First-principles data

Q: What does ωB97M-V//r²SCAN+rVV10 give for Me2NNH2 adsorbed on α-cristobalite SiO2(101) with 4.9 single silanols per nm² (adsorbed without dissociation, 0.61/nm²) (remark: the same calculation in r2SCAN+rVV10 missed its lab check)?
A: The adsorption energy (negative if bound) is -0.93 eV.

Q: What does rev-vdW-DF2//r²SCAN+rVV10 give for TiF4 adsorbed on the fluorinated α-Al2O3(0001) surface with a bridging F density of 15.3 nm⁻² (adsorbed without dissociation, 0.73/nm²) (remark: not checked against measurements)?
A: The adsorption energy (negative if bound) is -0.18 eV.

Q: What does RPBE-D3//r²SCAN+rVV10 give for SiMe3Cl adsorbed on Si(100)-(2×1), with one H on each dimer atom (coverage 0.85 per nm², intact) (remark: not checked against measurements)?
A: The adsorption energy (negative if bound) is -0.30 eV.

Q: What does ωB97M-V//r²SCAN+rVV10 give for Hf(NMe2)4 adsorbed on bare monoclinic HfO2(-111) (adsorbed without dissociation, 0.76/nm²) (remark: not checked against measurements)?
A: The adsorption energy (negative if bound) is -4.24 eV.